CCHCHC(O)CHC adsorbed on the Ru(10-15) surface was studied in r2SCAN+rVV10//rev-vdW-DF2 (remark: the same calculation in rev-vdW-DF2 missed its lab check), where its formation energy relative to CH4(g), H2O(g) and H2(g) equals 6.06 eV.